Simulation summary

## C on Ga's site near the interface of SiO2 on the polar faces of GaN, 3.7 Å into the GaN from interface 1, the Ga face, (0001), of GaN against SiO2
DFT-r2SCAN results
remark: one site in one model; the same calculation in HSE06 missed its lab check
transition level above valence band of GaN (+1/0): 2.09 eV